| Crystal | Space group | Method | Width of the energy range where the principal components of Re ε differ in sign [eV] | Average interband contribution to Im(ε) in the 800–2500 nm range |
|---|---|---|---|---|
| Mg5 Pt1 Rh2 | Pbam | DFT (r2SCAN) | 0.00 | 38 |